First-principles data

| Compound | Symmetry | Case | Theory | Remark | Surface energy [J/m²] |
|---|---|---|---|---|---|
| monoclinic Ta2Sr3O8(110) surface | #15 | - | r2SCAN | - | 0.61 |
| tetragonal BiSr4NTe(107) surface | #107 | - | r2SCAN+rVV10 | may be polar | 0.77 |
| cubic ZnYb2Se4(100) surface | #227 | - | r2SCAN | - | 0.48 |
| chalcopyrite CdSnP2 | I-42d | (001) surface | r2SCAN+rVV10 | may be polar | 0.93 |
| orthorhombic In5ZnZr6(132) surface | #65 | - | r2SCAN | - | 1.39 |
| rhombohedral thallium arsenic selenide(12-32) surface | #160 | - | r2SCAN+rVV10 | - | 0.34 |
| rhombohedral Cu17Sc2(0001) surface | #166 | - | r2SCAN | - | 1.54 |
| rhombohedral Ca4Se3S(11-20) surface | #160 | - | r2SCAN+rVV10 | - | 0.59 |